Simulation summary

tetragonal SrMg₂Ge₂ (No. 139); DFT-PBEsol; mean density of states in a window of roughly ±0.4 eV centred on EF: 0.362 states/eV per atom